Simulation summary

r²SCAN+rVV10 run on otherwise H-passivated Si(001)-2×1 surface, reaction SnH2* → Sn* + H2(g) (elimination from an adsorbed fragment; the group's H leaves with one of its own H atoms) bridging the two atoms of one dimer (Si and Si), 2.36 nm² supercell (remark: not checked against measurements) finished: overall reaction energy, products separated = 0.34 eV